Computed values

| compound | symmetry | case | theory | remark | result |
|---|---|---|---|---|---|
| monoclinic ZrSn₂SiO₈ | #12 | - | PBE | - | volume 11.4 Å³/atom |
| NaSr2OsS6 | Fm-3m | - | PBEsol | - | volume 22.0 Å³/atom |
| orthorhombic AgCuAu₂Sn₂ | #71 | +0.75% uniaxial strain along [001] | PBE+D3(BJ) | - | density of states within about 0.2 eV of the Fermi level 0.340 states/eV per atom |
| Heusler CrFe₂Al | - | - | SCAN | doubtful: it includes the strain energy of another functional's geometry | energy of formation -0.13 eV/atom |
| cubic LiPtIn₂ | #225 | - | PET-OMAD-S (machine-learned potential) | - | volume 17.3 Å³/atom |
| monoclinic Ni₃CoB₄ | #6 | - | PBEsol | - | mean distance from the Ni site to its 7 nearest neighbours 2.133 Å |
| cubic Sc₃AlN₄ | #221 | - | PET-MAD-S 1.6 (machine-learned potential) | - | energy of formation -1.93 eV/atom |
| trigonal Al₂SeS | #156 | - | PBE+D3(BJ) | - | hole mass (harmonic mean over directions) 0.521 m_e |